Simulation summary

Crystal & Symmetry & System & Method & Result \\
\hline
rhombohedral DyAl3C3 & R3m, no. 160 & - & r2SCAN+rVV10 & ρ 5.30 g cm⁻³; formation energy with respect to competing phases 27 meV/atom \\
tetragonal NbMo2O6 & P42/mnm, no. 136 & - & r2SCAN meta-GGA & average volume per atom 11.5 A^3/atom \\
rhombohedral Th4C3N & R-3m, no. 166 & - & r2SCAN meta-GGA & G-modulus 79 GPa; elastic modulus 201 GPa \\
orthorhombic Rb2MgO2 & Ibam, no. 72 & - & HSE06 hybrid DFT & calculated energy band gap 3.91 eV \\
rhombohedral Nb4C2SeCl2 & R3m, no. 160 & (0001)-oriented surface & r2SCAN+rVV10 & surface energy per unit area 0.16 J/m2 \\
MnPtSb & F-43m & (100) surface & r2SCAN meta-GGA & workfunction 4.60 eV \\
trigonal ordered ZrTe0.25Se1.75 & P3m1, no. 156 & - & HSE06 hybrid DFT & calculated energy band gap 0.69 eV \\
hexagonal KSc24Te27 & P-62m, no. 189 & - & r2SCAN+rVV10 & formation energy -1.37 eV per atom \\
monoclinic (VO)2(SeO3)3 & P21/c, no. 14 & - & r2SCAN meta-GGA & average volume per atom 13.8 A^3/atom \\
dellaite (Ca6Si3O11(OH)2) & - & - & HSE06 hybrid DFT & calculated direct gap E_g^dir 6.34 eV \\
trigonal Mg3Te2I2 & P-3m1, no. 164 & - & r2SCAN meta-GGA & calculated energy band gap 2.26 eV \\
Y4Hf4N9 & Immm & - & r2SCAN meta-GGA & ρ 8.40 g cm⁻³; formation energy with respect to competing phases 29 meV/atom; cohesive energy per atom 6.94 eV per atom; DOS at the Fermi level 0.12 per eV per atom \\
tetragonal CeHfSi2O8 & I-4m2, no. 119 & - & r2SCAN meta-GGA & B_0 201 GPa \\
rhombohedral In6AlAs7 & R3, no. 146 & (14-50)-oriented surface & r2SCAN+rVV10 & surface energy per unit area 0.73 J/m2 \\
hexagonal Sc2Ni12Ge7 & P-6, no. 174 & (21-31)-oriented surface, spin-paired calculation & r2SCAN meta-GGA & surface energy per unit area 1.66 J/m2 \\
trigonal NaLaSi2Te2O12 & P312, no. 149 & - & r2SCAN+rVV10 & B_0 105 GPa \\
Cs2NaLaH6 & Fm-3m & - & HSE06 hybrid DFT & formation energy -0.26 eV per atom \\
orthorhombic SrCaFe2O5 & P212121, no. 19 & - & HSE06 hybrid DFT & calculated energy band gap 3.26 eV \\
trigonal Ca4Ta2O9 & P-3c1, no. 165 & neutral Ta vacancy, tantalum-rich environment & r2SCAN meta-GGA & formation enthalpy 16.13 eV \\
monoclinic Hg2SO4 & P2/c, no. 13 & - & r2SCAN meta-GGA & B_0 41 GPa \\
orthorhombic Zr3NbMoMnGe3 & Immm, no. 71 & - & r2SCAN meta-GGA & average volume per atom 17.9 A^3/atom \\
orthorhombic HfBi2 & Pnnm, no. 58 & (100)-oriented surface & r2SCAN+rVV10 & workfunction 4.26 eV \\
MnTa15O41 & C2 & - & HSE06 hybrid DFT & calculated direct gap E_g^dir 0.79 eV \\
tetragonal ErMn2Si2 & I4/mmm, no. 139 & - & r2SCAN meta-GGA & average volume per atom 15.5 A^3/atom \\
La7Ni8ZrO32 & P1 & - & a learned potential, on a structure that the potential relaxed and DFT didn't & volume of the MLFF-optimized structure without DFT optimization 12.30 A^3/atom; E_f (MLIP energy and geometry, not DFT-relaxed) -1.910 eV per atom; MLP-predicted formation energy with respect to competing phases for a structure relaxed by the MLP only, without DFT 222 meV/atom \\
L12 ZrRh3 & - & - & r2SCAN meta-GGA & G-modulus 121 GPa; elastic modulus 308 GPa \\
MnP-type PdSi & Pnma, no. 62 & - & r2SCAN+rVV10 & G-modulus 69 GPa; elastic modulus 182 GPa \\
rhombohedral LiZn2Ta2F15 & R-3c, no. 167 & - & r2SCAN meta-GGA & electron self-trapping energy 1.51 eV; self-trapped electron level depth 3.04 eV \\
pyrochlore La2Ti2O7 & Fd-3m & neutral O vacancy & r2SCAN meta-GGA & net moment change per monovacancy (ΔM_vac) 0.00 μB \\
LaLu(CN2)3 & R3c & - & r2SCAN meta-GGA & ρ 3.81 g cm⁻³; formation energy with respect to competing phases 24 meV/atom; cohesive energy per atom 6.33 eV per atom \\
tetragonal Ca4LaAsSe4 & I4/m, no. 87 & neutral Se vacancy & r2SCAN+rVV10 & net moment change per monovacancy (ΔM_vac) 0.00 μB \\
NaLi5Co8Al10 & P4mm & - & DFT (PBEsol) & formation energy -0.41 eV per atom \\